Calculated properties

DFT (r2SCAN) gives interstitial Mg at the Frank partial of interstitial type in Si (space group Fd-3m) (Burgers vector 1/3⟨111⟩, line along ⟨110⟩, fault plane (111), core structure: 5/7 ring, with every atom fourfold, one defect per 15.4 Å of line) (remark: this method missed its lab check) a defect–dislocation binding energy at E$_{F}$ = E$_{V}$ + 0.16 eV, positive for attraction of 0.75 eV and a defect–dislocation binding energy at E$_{F}$ = E$_{V}$ + 0.42 eV, positive for attraction of 0.92 eV.